r2SCAN+rVV10 gives Ag2CuPO4 (P-1) a density of 6.28 g/cm³, an energy above competing phases of 58 meV/atom, a cohesive energy of 4.46 eV/atom and a states at Fermi level of 0.24 per eV per atom.
r2SCAN meta-GGA predicts that CrAu5 (P-3m1) has a density of 16.64 g/cm³, a cohesive energy of 3.47 eV/atom and a states at Fermi level of 0.272 per eV per atom.
r2SCAN+rVV10 gives tetradymite-type Sb2Te2Se (R-3m) a density of 6.18 g/cm³, an energy above competing phases of -12 meV/atom and a cohesive energy of 2.86 eV/atom.
r2SCAN meta-GGA gives CaTiN2 (Pmmn) a density of 3.60 g/cm³, an energy above competing phases of -93 meV/atom and a cohesive energy of 5.73 eV/atom.
r2SCAN meta-GGA predicts that Be2SiON2 (Pmc21) has a density of 3.15 g/cm³ and an energy above competing phases of 25 meV/atom.
r2SCAN meta-GGA gives Ba3CaGeN4 (P2_1/c) a density of 5.18 g/cm³, an energy above competing phases of 36 meV/atom and a cohesive energy of 4.21 eV/atom.
r2SCAN+rVV10 predicts that BiMoS3 (P2_1/c) has a density of 6.56 g/cm³, an energy above competing phases of 124 meV/atom and a cohesive energy of 4.18 eV/atom.
r2SCAN+rVV10 predicts that LaAgSb2O5 (P422) has a density of 5.85 g/cm³, an energy above competing phases of 210 meV/atom and a cohesive energy of 4.86 eV/atom.
r2SCAN meta-GGA gives ThCuAsSe (P3m1) a density of 7.65 g/cm³, an energy above competing phases of 66 meV/atom and a cohesive energy of 4.98 eV/atom.
r2SCAN+rVV10 gives indium bismuthide (P4_2/mnm) a density of 6.72 g/cm³, a cohesive energy of 2.56 eV/atom and a states at Fermi level of 0.011 per eV per atom.
r2SCAN meta-GGA predicts that TiMoN2 (P6_3/mmc) has a density of 7.33 g/cm³, a cohesive energy of 6.01 eV/atom and a states at Fermi level of 0.689 per eV per atom.
r2SCAN+rVV10 predicts that Hg2PoTe (Cmmm) has a density of 7.97 g/cm³, an energy above competing phases of 70 meV/atom, a cohesive energy of 1.64 eV/atom and a states at Fermi level of 0.01 per eV per atom.
r2SCAN meta-GGA gives NaAg5In2Ge2O10 (C2/m) a density of 6.90 g/cm³ and a cohesive energy of 4.05 eV/atom.
Measurements on BaGe2As2 (P42mc) find a density of 5.37 g/cm³ (single crystal, measured density). r2SCAN meta-GGA gives BaGe2As2 (P4_2mc) a density of 5.34 g/cm³, an energy above competing phases of -17 meV/atom and a cohesive energy of 3.73 eV/atom.
r2SCAN meta-GGA gives LaGaAl (P6_3/mmc) a density of 5.29 g/cm³, an energy above competing phases of -6 meV/atom, a cohesive energy of 4.15 eV/atom and a states at Fermi level of 0.50 per eV per atom.
r2SCAN+U gives GaAlGeO5 (P2/m) (no spin) a density of 5.16 g/cm³.